Q: What does ωB97M-V//ωB97X-D3(BJ) give for the dissociative attachment process e + SiF2(SH) → F + SiF(SH)⁻ in the gas phase (remark: not checked against measurements)?
A: The thermochemical threshold at 0 K is 3.96 eV.

Q: What does r2SCAN+rVV10 give for a rearranged fluorine-terminated β-Ga2O3(010) slab (terminal and bridging F) after HF adsorption at 5.8 molecules nm⁻² (surface area of 1.37 nm² per cell) (remark: a rebuilt layer, which a real surface needn't reach)?
A: The average Bader charge, before surface modification, on surface O atoms that receive 1 added H is -1.31 e, the q_O from Bader analysis, averaged over surface O with 1 bonded added H, after modification is -1.29 e, the ⟨d(O–Ga)⟩ of the intact back bonds before modification for surface O bonded to 1 of the added H atoms is 1.898 Å and the mean bond distance from surface O carrying 1 added H to its back-bonded Ga neighbors, intact bonds, after modification is 1.888 Å.

Q: What does r²SCAN give for an O atom (bonded to 2 In and 1 Zn; 1.90 Å from the defect) at an O vacancy holding two H (charge 0; as two H on metals; the missing O was bonded to 4 In; nearest metals In at 2.1 Å, In at 2.3 Å, In at 2.3 Å, In at 2.5 Å and Zn at 3.5 Å) in InGaZnO4 (amorphous, low density, 5.53 g/cm³) (remark: not checked against measurements; a learned potential made the glass; the structure isn't a minimum in HSE06; with the core hole its sign may differ)?
A: The initial-state O 1s core-level binding energy shift relative to the O average in the defect-free film is -0.40 eV and the O 1s binding energy shift in the initial-state approximation, relative to the same atom without the defect is 0.00 eV.

Q: What does HSE06 give for C at an interstitial site (C(i)) in baddeleyite-type HfO2 (lowest-energy configuration for each charge state) (remark: not checked against measurements)?
A: The relaxation volume (charge state +2, electron reservoir at the VBM) is 5.6 Å^3, the relaxation volume in charge state +2 with the Fermi level at the conduction band minimum is 5.8 Å^3, the strain derivative of the defect formation energy, dE_f/dε, for biaxial tension in the (001) plane, q = +2, E_F at the VBM is -121 meV/% and the strain coefficient of the formation energy for uniaxial stress along [100], tension positive, charge state q = +2, E_F = VBM is 3 meV/%.

Q: What does PBE0-D3(BJ)//ωB97X-D3(BJ) give for a reaction intermediate of MoI4 + Al(CH3)2Cl → MoClI3 + Al(CH3)2I (ligand exchange, gas phase) (triplet state, old and new bonds both present) (remark: not checked against measurements)?
A: The relative enthalpy at 298 K (vs. separated reactants) is -67.4 kJ/mol.

Task: estimate the transition-state theory on RPBE//r2SCAN+rVV10 result for the etch step (*Ge)(*GeH)2GeH + HBr(g) → (*Ge)(*GeH)GeHBr + *GeH2 (HBr breaking the Ge-Ge chain bond) on Ge(110) with a single hydrogen atom chemisorbed on each first-layer germanium atom (simulation cell of 1.36 nm²) (remark: r2SCAN+rVV10 missed its lab check on barriers).
Answer: log10 of the reaction rate per free site in s⁻¹ from the gas phase at 1 Torr and 25 °C -26.5, log10 of the reaction rate per free site in s⁻¹ from the gas phase at 1 Torr and 250 °C -13.7 and log10 of the reaction rate per free site in s⁻¹ from the gas phase at 1 Torr and 600 °C -6.8

Task: estimate the ωB97M-V/SMD//B3LYP-D4 with no outer waters result for the aqueous conversion of [MoF3(OH)2(H2O)]⁻ (distorted octahedral, triplet) to [MoF3(OH)2]⁻ (trigonal bipyramidal, triplet) (liquid water as the balancing species) (remark: not checked against measurements).
Answer: standard ΔG at 25 °C 5.9 kJ/mol

Q: What does r2SCAN ΔSCF on r2SCAN+rVV10 geometries give for an F atom (in F5W; bonded to W, and to W of the surface; one of 4 alike) of the adsorbed product of the step WF6 → WF5* + F* on uncovered (110) face of tungsten (coverage 0.88 × 10¹⁴ cm⁻²) (remark: not checked against measurements; the product may have lower forms)?
A: The F 1s CLS vs. W-bonded F in gas-phase WF6 (WF of the adsorbate-free surface added) is -4.00 eV, the initial-state contribution to the fluorine 1s chemical shift from fluorine bonded to tungsten in WF6 vapour, corrected by adding the adsorbate-free substrate's work function is -0.87 eV and the F 1s core-level shift minus its initial-state part, both relative to F bonded to W in gas-phase WF6 and with the adsorbate-free surface work function added is -3.13 eV.